When AlCo2Ta2Sb (space group No. 122) is calculated with r2SCAN meta-GGA, the V/N is 16.4 A^3/atom.
We ran r²SCAN+rVV10 on Cs3Ag2HgCl9 (space group P-3m1) and found that its zz component of the Ag electric-field-gradient tensor in its principal axis system is -0.03 ×10²¹ V/m².